harmonic transition-state theory on r²SCAN+rVV10//rev-vdW-DF2 predicts that the reaction Ir(EtCp)(chd)* → Ir(cyclo[CH2CHCHCHCHCH])(EtCp)* + H* on Ir(100) (chd: 1,3-cyclohexadiene) (remark: the same calculation in rev-vdW-DF2 missed its lab check on barriers) has a log₁₀ of the surface reaction probability per collision from the gas phase at 300 °C of 0.0.
harmonic transition-state theory on r²SCAN+rVV10//rev-vdW-DF2 predicts that SiH₃CH₃* → CH₃* + SiH₃* on tetragonal WSi₂(112) (Si-terminated) with 8.0 Cl/nm² preadsorbed (1.24 nm² cell) (remark: the same calculation in rev-vdW-DF2 missed its lab check on clean surfaces' barriers; the layer has a lower arrangement that the search missed; the surface itself rearranges; counts from the reactant's rearranged layer; the top may be too high, as its layer is in a higher form than the reactant's; may include a further rebuilding of the surface; only an estimate, as no saddle converged) has a log10 γ (reaction probability per gas-phase collision with the surface, no blocking by the layer, 300 °C) of -30.1.
harmonic transition-state theory on r²SCAN+rVV10//rev-vdW-DF2 gives RhCl(CO)₂(ads) → RhCl(CO)(ads) + CO(ads) on RhAl(110) (Al/Rh termination, Al precoverage 15.8 nm⁻²) (1.01 nm² cell) (remark: the same calculation in rev-vdW-DF2 missed its lab check on clean surfaces' barriers; the barrier may be far too high, as the path may not begin at the reactant's lowest pose; the saddle has no imaginary mode on a rigid slab; the surface itself rearranges; may be too fast, as any rise to the separated fragments isn't counted) a log₁₀ of the surface reaction probability per collision from the gas phase at 300 °C of 0.0.
harmonic transition-state theory on rev-vdW-DF2 gives the reaction Ru(C2H5)Cp(CO)2* → Ru(C2H5)(CO)2* + (Cp)* on Ru(10-15) precovered with 8.9 O per nm² (1.69 nm² cell) (remark: this method missed its lab check on clean surfaces' barriers; the layer has a lower arrangement that the search missed; the layer rearranges into a higher form than its reference, and a lower one may exist; the search may have missed a lower arrangement of the layer; DFT didn't follow the whole path; may be too fast, as any rise to the separated fragments isn't counted) a log10 γ (reaction probability per gas-phase collision with the surface, no blocking by the layer, 300 °C) of -4.8.
harmonic transition-state theory on optB88-vdW//rev-vdW-DF2 gives the reaction SiCl4* → SiCl3* + Cl* on Co/Si-terminated CoSi(100) precovered with 3.4 PF3 per nm² (1.17 nm² cell) (remark: the same calculation in rev-vdW-DF2 missed its lab check on clean surfaces' barriers; any barrier to entering the layer is left out; DFT didn't follow the whole path; may be too fast, as any rise to the separated fragments isn't counted) a log10 γ (reaction probability per gas-phase collision with the surface, no blocking by the layer, 300 °C) of -1.6.
harmonic transition-state theory on rev-vdW-DF2 predicts that the reaction MoH2Cp2* → MoHCp2* + H* on Si-terminated tetragonal MoSi2(112) precovered with 3.6 N(CH3)2 per nm² (1.65 nm² cell) (remark: this method missed its lab check on clean surfaces' barriers; any barrier to entering the layer is left out; may be too fast, as any rise to the separated fragments isn't counted) has a log10 γ (reaction probability per gas-phase collision with the surface, no blocking by the layer, 300 °C) of -7.5.
harmonic transition-state theory on r²SCAN+rVV10//rev-vdW-DF2 gives the reaction Ni(tmeda)Cl2* → Ni(CH3N(CH2)CH2CH2N(CH3)CH3)Cl2* + H* on Al/Ni-terminated NiAl(110) precovered with 21.9 Ni per nm² (1.64 nm² cell, tmeda: tetramethylethylenediamine) (remark: the same calculation in rev-vdW-DF2 missed its lab check on clean surfaces' barriers; may include the slab's own magnetism; the program warned about an electronic state; may be too fast, as any rise to the separated fragments isn't counted; may be bound too weakly, as this method favours another spin) a log₁₀ of the surface reaction probability per collision from the gas phase at 300 °C of 0.0.
harmonic transition-state theory on r²SCAN+rVV10//rev-vdW-DF2 predicts that the reaction Al(EtCp)(CH3)2* → Al(EtCp)(CH3)* + CH3* on Al/Ru-terminated RuAl(110) (remark: the same calculation in rev-vdW-DF2 missed its lab check on barriers; the slab's lower magnetic state isn't used) has a log₁₀ of the surface reaction probability per collision from the gas phase at 300 °C of 0.0.
harmonic transition-state theory on r²SCAN+rVV10//rev-vdW-DF2 predicts that the reaction NiCp(NO)* → Ni(NO)* + (Cp)* on Ni/Si-terminated NiSi(111) precovered with 5.2 Cl per nm² (1.16 nm² cell) (remark: the same calculation in rev-vdW-DF2 missed its lab check on clean surfaces' barriers; the saddle has no imaginary mode on a rigid slab; the surface itself rearranges; the layer rearranges into a higher form than its reference, and a lower one may exist; the search may have missed a lower arrangement of the layer; a lower path may have been missed; DFT didn't follow the whole path; may be too fast, as any rise to the separated fragments isn't counted) has a log10 γ (reaction probability per gas-phase collision with the surface, no blocking by the layer, 300 °C) of -5.8.
harmonic transition-state theory on r²SCAN+rVV10//rev-vdW-DF2 predicts that the reaction Rh(C2H4)2(Cp)* → Rh(cyclo[CCHCHCHCH])(C2H4)2* + H* on Rh(211) precovered with 11.2 H per nm² (1.78 nm² cell) (remark: the same calculation in rev-vdW-DF2 missed its lab check on clean surfaces' barriers; the slab's lower magnetic state isn't used; may be too fast, as any rise to the separated fragments isn't counted) has a log10 γ (reaction probability per gas-phase collision with the surface, no blocking by the layer, 300 °C) of 0.0.
harmonic transition-state theory on r²SCAN+rVV10//rev-vdW-DF2 gives (CH₃)₃CNH₂* → (CH₃)₃CNH* + H* on Mo(110) already carrying 5.3 × 10¹⁴ I adatoms/cm² (1.12 nm² cell) (remark: the same calculation in rev-vdW-DF2 missed its lab check on clean surfaces' barriers; the layer rearranges into a higher form than its reference, and a lower one may exist; any barrier to entering the layer is left out; may be too fast, as any rise to the separated fragments isn't counted) a log10 γ (reaction probability per gas-phase collision with the surface, no blocking by the layer, 300 °C) of -5.1.
harmonic transition-state theory on r²SCAN+rVV10//rev-vdW-DF2 gives the decomposition of surface-bound NbF₅ to surface-bound NbF₄ and F on Si-terminated NbSi₂(10-12) bearing an F precoverage of 13.7 per nm² (1.53 nm² cell) (remark: the same calculation in rev-vdW-DF2 missed its lab check on clean surfaces' barriers; the surface itself rearranges; the layer rearranges into a higher form than its reference, and a lower one may exist; may include a further rebuilding of the surface; no saddle, and the path may rise further; may be too fast, as any rise to the separated fragments isn't counted) a log10 γ (reaction probability per gas-phase collision with the surface, no blocking by the layer, 300 °C) of -21.2.
harmonic transition-state theory on rev-vdW-DF2 predicts that Al(CH₃)₂Cl(ads) → Al(CH₃)Cl(ads) + CH₃(ads) on IrAl(110) (Al/Ir termination, Al precoverage 3.9 nm⁻²) (1.02 nm² cell) (remark: this method missed its lab check on clean surfaces' barriers; the saddle is mainly another motion than the bond's breaking; may be too fast, as any rise to the separated fragments isn't counted; further bonds break past the saddle) has a log₁₀ of the surface reaction probability per collision from the gas phase at 300 °C of 0.0.
harmonic transition-state theory on RPBE//rev-vdW-DF2 gives the reaction Sc(MeCp)3* → Sc(cyclo[C(CH2)CHCHCHCH])(MeCp)2* + H* on Al/Sc-terminated Al3Sc(111) precovered with 2.0 (MeCp) per nm² (2.03 nm² cell) (remark: the surface itself rearranges; any barrier to entering the layer is left out; may be too fast, as any rise to the separated fragments isn't counted) a log10 γ (reaction probability per gas-phase collision with the surface, no blocking by the layer, 300 °C) of -24.1.
harmonic transition-state theory on r²SCAN+rVV10//rev-vdW-DF2 gives the reaction SiCl4* → SiCl3* + Cl* on Si-terminated C54-TiSi2(111) precovered with 13.2 F per nm² (1.36 nm² cell) (remark: the same calculation in rev-vdW-DF2 missed its lab check on clean surfaces' barriers; the layer has a lower arrangement that the search missed; the barrier may be too high, as the path starts above the reactants' lowest state; the surface itself rearranges; counts from the reactant's rearranged layer; the top may be too high, as its layer is in a higher form than the reactant's; the search may have missed a lower arrangement of the layer; may include a further rebuilding of the surface; the layer is metastable; may be too fast, as any rise to the separated fragments isn't counted) a log10 γ (reaction probability per gas-phase collision with the surface, no blocking by the layer, 300 °C) of -26.0.
harmonic transition-state theory on RPBE//rev-vdW-DF2 predicts that the reaction SiCl4* → SiCl3* + Cl* on Si-terminated PtSi(011) (axes b < a < c) precovered with 5.1 Cl per nm² (1.58 nm² cell) (remark: the barrier may be too high, as the path starts above the reactants' lowest state; the layer rearranges into a higher form than its reference, and a lower one may exist) has a log10 γ (reaction probability per gas-phase collision with the surface, no blocking by the layer, 300 °C) of -32.7.
harmonic transition-state theory on rev-vdW-DF2 gives the reaction Co(Me-amd)2* → Co(Me-amd)* + Me-amd* on Si-terminated CoSi2(111) precovered with 8.1 H per nm² (1.49 nm² cell, Me-amd: N,N'-dimethylacetamidinate) (remark: this method missed its lab check on clean surfaces' barriers; the layer has a lower arrangement that the search missed; the saddle has no imaginary mode on a rigid slab; may be too fast, as any rise to the separated fragments isn't counted) a log10 γ (reaction probability per gas-phase collision with the surface, no blocking by the layer, 300 °C) of 0.0.
harmonic transition-state theory on rev-vdW-DF2 gives Si₂H₆(a) → SiH₃SiH₂(a) + H(a) on Si-terminated Mo₃Si(110) predosed to a coverage of 17.0 O atoms/nm² (1.35 nm² cell) (remark: this method missed its lab check on clean surfaces' barriers; the layer has a lower arrangement that the search missed; the barrier may be too high, as the path starts above the reactants' lowest state; the surface itself rearranges; counts from the reactant's rearranged layer; the top may be too high, as its layer is in a higher form than the reactant's; the search may have missed a lower arrangement of the layer; may include a further rebuilding of the surface) a log10 γ (reaction probability per gas-phase collision with the surface, no blocking by the layer, 300 °C) of -36.4.